Calculated properties

With rev-vdW-DF2//r2SCAN+rVV10, we obtain for the reaction [C2H3O2]* + HfCpCl3 → Cl* + [C2H3O2]Hf(C5H5)Cl2 (HfCpCl3 = trichloro(cyclopentadienyl)hafnium) at a full inhibitor layer of acetic acid (bound by AcOH + OH* → C2H3O2* + H2O; 3.4 per nm²) on amorphous SiO₂ with 4.1 OH/nm² (1.45 nm² surface unit cell) (remark: not checked against measurements; an unconfirmed saddle; one patch of a glass that a learned potential made; the slab has a lower form) an apparent activation energy relative to the separated reactants of 0.33 eV and an activation barrier from the adsorbed state of 1.11 eV.

With optB88-vdW//r2SCAN+rVV10, we obtain for the reaction [C5H7O2]* + Mo(CO)6 → [C5H7O2]Mo(CO)5* + CO at a full inhibitor layer of acetylacetone (enol) (bound by Hacac + OH* → C5H7O2* + H2O; 3.6 per nm²), less one molecule per cell, on amorphous Al₂O₃ with 7.2 OH/nm² (1.11 nm² surface unit cell) (remark: not checked against measurements; one patch of a glass that a learned potential made; the slab has a lower form) an apparent activation energy relative to the separated reactants of 0.62 eV, an activation barrier from the adsorbed state of 1.27 eV, an adsorbed-product state energy with respect to the isolated reactants of 0.13 eV and an overall reaction energy, separated reactants to separated products of 0.29 eV.

Calculations on the reaction Ru(tmm)(CO)3 → C7H5O3Ru* + H* (by C-H scission; Ru(tmm)(CO)3 = tricarbonyl(trimethylenemethane)ruthenium) at a full inhibitor layer of 1,3-dimethylimidazol-2-ylidene (bound by IMe → C5H7N2* + ½ H2; 3.8 per nm²), less one molecule per cell, on pristine Ru(0001) (1.57 nm² surface unit cell) with r2SCAN+rVV10 (remark: not checked against measurements; the top may be a constrained point on the way into the layer) yield an apparent activation energy relative to the separated reactants of -0.04 eV and a transition-state destabilization by the inhibitor (positive if raised), inhibited minus uninhibited surface at their respective best sites of 3.59 eV.

Calculations on the reaction Ru(chd)(CO)3 → RuC9H8O3(NH2)* (in which the surface's Si-N bond parts, with what it took from the surface in brackets; Ru(chd)(CO)3 = tricarbonyl(1,3-cyclohexadiene)ruthenium) at a full inhibitor layer of acetic acid (bound by AcOH + NH2* → C2H3O2* + NH3; 4.3 per nm²), less one molecule per cell, on amorphous Si3N4 with 4.3 NH2 and 4.3 NH per nm² (1.16 nm² cell) with ωB97M-V//r2SCAN+rVV10 (remark: not checked against measurements; its edge-sharing tetrahedra may be unusually reactive; one patch of a glass that a learned potential made; the slab has a lower form) yield an apparent activation energy relative to the separated reactants of 0.58 eV, an activation barrier from the adsorbed state of 1.47 eV, a transition-state destabilization by the inhibitor (positive if raised), inhibited minus uninhibited surface at their respective best sites of -0.39 eV and an adsorbed-product state energy with respect to the isolated reactants of -0.81 eV.

Calculations on the reaction [C6H6N]* + Hf(NMe2)4 → NMe2* + [C6H6N]Hf(NMe2)3* (Hf(NMe2)4 = tetrakis(dimethylamido)hafnium) at a full inhibitor layer of aniline (bound by aniline + OH* → C6H6N* + H2O; 2.3 per nm²) on hydroxylated ZrO₂(1̄11) in the monoclinic phase, with 4.5 bridging OH/nm² (1.33 nm² surface unit cell) with ωB97M-V//r2SCAN+rVV10 (remark: not checked against measurements; from a constrained structure, not a true saddle; the top may be a constrained point on the way into the layer) yield an apparent activation energy relative to the separated reactants of -0.45 eV.

Calculations on the reaction [C2H3O2]* + Zr(NMe2)4 → NMe2* + [C2H3O2]Zr(NMe2)3* (Zr(NMe2)4 = tetrakis(dimethylamido)zirconium) at a full inhibitor layer of acetic acid (bound by AcOH → C2H3O2* + ½ H2; 7.4 per nm²), less one molecule per cell, on pristine W(110) (1.48 nm² surface unit cell) with rev-vdW-DF2//r2SCAN+rVV10 (remark: not checked against measurements; from a constrained structure, not a true saddle) yield an apparent activation energy relative to the separated reactants of 4.83 eV and an activation barrier from the adsorbed state of 5.28 eV.

With rev-vdW-DF2//r2SCAN+rVV10, we obtain for the reaction HfI4 → HfI3* + I* at a full inhibitor layer of acetic acid (bound by AcOH → C2H3O2* + ½ H2; 6.7 per nm²), less one molecule per cell, on pristine Cu(111) (1.48 nm² surface unit cell) (remark: not checked against measurements; from a constrained structure, not a true saddle; the inhibitors move aside, over an unknown barrier; the top may be a constrained point on the way into the layer) an apparent activation energy relative to the separated reactants of 0.23 eV and a transition-state destabilization by the inhibitor (positive if raised), inhibited minus uninhibited surface at their respective best sites of 2.20 eV.

With HSE06-D3(BJ)//r2SCAN+rVV10, we obtain for the reaction [C4H9S]* + Hf(MeCp)2Me(OMe) → Me* + [C4H9S]Hf(MeCp)2(OMe) (Hf(MeCp)2Me(OMe) = methoxo(methyl)bis(methylcyclopentadienyl)hafnium) at a full inhibitor layer of butanethiol (bound by BuSH + OH* → C4H9S* + H2O; 3.3 per nm²), less one molecule per cell, on amorphous HfO₂ with 6.7 OH/nm² (1.19 nm² surface unit cell) (remark: not checked against measurements; one patch of a glass that a learned potential made) an apparent activation energy relative to the separated reactants of 0.43 eV, an activation barrier from the adsorbed state of 1.44 eV, an adsorbed-product state energy with respect to the isolated reactants of 0.37 eV and an overall reaction energy, separated reactants to separated products of 1.72 eV.

Calculations on the reaction [C2H3O2]* + MoCp2H2 → H* + [C2H3O2]MoH(C5H5)2* (MoCp2H2 = bis(cyclopentadienyl)dihydridomolybdenum) at a full inhibitor layer of acetic acid (bound by AcOH → C2H3O2* + ½ H2; 5.6 per nm²) on bare TiN(100) (1.78 nm² cell) with optB88-vdW//r2SCAN+rVV10 (remark: not checked against measurements; a higher saddle may lie on the way; an unconfirmed saddle) yield an apparent activation energy relative to the separated reactants of 2.58 eV and an activation barrier from the adsorbed state of 3.23 eV.

With r2SCAN+rVV10, we obtain for the reaction Ta(NMe2)5 → TaC8H23N4* + C2H6N* + H* (in which further bonds part too; Ta(NMe2)5 = pentakis(dimethylamido)tantalum) on pristine Mo(110) (1.12 nm² surface unit cell) (remark: this method missed its lab check on barriers; a lower path may exist; other bonds change too) an apparent activation energy relative to the separated reactants of -2.29 eV.

Calculations on the reaction B-C + HF → B-F + H-C of one molecule with one B-C bond in H-containing amorphous SiBCN (8 at.% H, simulated as Si₂₈B₂₄N₅₄C₈H₁₀) (at one 1.61 Å bond taken as typical, where the attacked boron bonds to 2 N and 1 C and the departing carbon to 1 B and 3 Si, making angles of 102°, 110° and 132° with the bond) with PBE0-D3(BJ) on r2SCAN+rVV10 geometries (remark: barely checked against measurements; the glass is a bond-switching model; this glass's gap and easiest reactions may be those of defects; probably about 0.2 eV too low, to judge by coupled cluster on molecules) yield a ΔE‡ (relative to the separated gas molecule and glass) of 1.47 eV and a reaction barrier measured from the molecule's most stable state beside the bond of 2.12 eV.